Within MS2, cubic zirconium monotelluride (F-43m, cubic) (remark: doubtful: it includes the strain energy of another functional's geometry) is found to have an energy relative to the I41md phase of 972.8 meV per atom.